monoclinic Cs2KInBrCl3 [Pm, monoclinic] | r²SCAN | mean electronic relative permittivity: 2.806 | long-wavelength refractive index (mean over directions): 1.675
orthorhombic Fr2Na2TeSe [Imma, orthorhombic] | r²SCAN | mean electronic relative permittivity: 4.086 | long-wavelength refractive index (mean over directions): 2.021